DFT results

cubic Laves phase CaPd₂, (210) surface plane; r2SCAN; E_surf 1.30 J/m²
BaZn (Pm3̄m, no. 221), (321) surface plane; r2SCAN; E_surf 0.44 J/m²
Ba2LaInSe5 (Cmc21), (113) surface; r2SCAN+rVV10 (remark: may be polar); E_surf 0.64 J/m²
BaSn₃S₄ (Pm, no. 6), (110) surface plane; r2SCAN; E_surf 0.34 J/m²
AlSiCN (P3m1), (11-20) surface; r2SCAN+rVV10; E_surf 2.87 J/m²
Nb₃N (Pnma, no. 62), (031) surface plane; LDA; E_surf 2.78 J/m²
Ba8Ag7InTe8F8 (I-4m2), (101) surface; r2SCAN+rVV10; E_surf 0.48 J/m²
Zr₂RuGa₃ (P6₃/mmc, no. 194), (101̄1) surface plane; r2SCAN; E_surf 1.75 J/m²